compound  space group  theory  result
Sc<sub>2</sub>Hf<sub>2</sub>Al intermetallic  Cmcm, #63  r²SCAN  NN Hf–Hf separation 3.06 Å; shortest Hf–Al bond length 3.07 Å; NN Sc–Sc separation 3.07 Å
TiPd<sub>6</sub>Al<sub>5</sub> intermetallic  Immm, #71  r²SCAN  color coordinate L* 81; color coordinate a* -2; b* coordinate in CIELAB colour space 11; C*<sub>ab</sub> 11